Simulation summary

| crystal | system | theory | remark | binding energy (positive if bound) relative to 2 separate atoms of interstitial H 5.1 Å into the amorphous Al2O3 (Fermi level at mid-gap of GaN) [eV] |
|---|---|---|---|---|
| an O vacancy with added 2 H near the interface of Al2O3 on GaN(0001) | 0.8 Å into the amorphous Al2O3 from interface 1, the Ga face, (0001), of GaN against Al2O3 | r2SCAN | one site in one model; a lower structure may be missing; includes a wider rearrangement of the stack; not checked against measurements | -1.23 |